Crystal, Space group, Case, Theory, Remark, A_iso(⁷⁵As) [MHz], ⁷⁵As anisotropic hyperfine constant b (A∥ = a + 2b) [MHz]
zincblende GaAs, "F-43m, No. 216", "As(Ga)–v(Ga) complex, charge -2, spin 1/2, about Cs symmetry, nucleus: As with 4 As at 2.50 to 2.58 Å, part of the defect, 2.58 Å from the atom with the most spin", HSE06 hybrid DFT, the isotropic part lacks core polarization; in a test radical the isotropic part was over 25% off the all-electron value, 2534, 16.8